InGaZnO4 in the amorphous state, In atom (bonded to 4 O and 1 H; to 5 O without the defect; 1.89 Å from the defect) at an O vacancy holding two H (charge +2; as one H on metal and a hydroxyl; the missing O was bonded to 2 In, 1 Ga and 1 Zn; nearest metals In at 2.0 Å, Zn at 2.1 Å, Ga at 2.3 Å, In at 2.8 Å and Zn at 3.2 Å) by LAK on r2SCAN geometries (remark: such values missed their lab check, which had only other elements; a learned potential made the glass) => ¹¹⁵In NMR quadrupolar coupling parameter C_Q -119 MHz